Calculated properties

| crystal | symmetry | system | theory | strain perpendicular to the (001) plane [%] |
|---|---|---|---|---|
| AlGa₂P₃ | I4̄m2 | (001)-plane biaxial strain: +2% | r2SCAN | -1.824 |
| In₂NAs | P4̄m2 | (001)-plane biaxial strain: -2.4% | r2SCAN | 3.179 |